DFT results

* aluminium nitride (AlN), Se_{N} defect, q = -1, defect density 1×10²⁰ cm⁻³, RTA at 300 K, without phonon-carrier scattering: PBEsol (partly with r2SCAN force constants) + T-matrix and Boltzmann transport (remark: the same calculation in r2SCAN missed its lab check on dopants that give free carriers; the defect's scattering is probably a little low) frequency below which phonons contribute 50% of κL 2.8 THz, phonon mean free path (MFP) at which cumulative κ reaches 50% of the total 350 nm
* gaseous Ir(iPr-amd)(CO)2, name: dicarbonyl(N,N'-diisopropylacetamidinato)iridium: PBE0-D3(BJ)//ωB97X-D3(BJ) (remark: not checked against measurements) vertical IP 7.29 eV, adiabatic ionization potential 7.05 eV, adiabatic electron affinity (AEA) 0.22 eV, vertical detachment energy of the anion 0.97 eV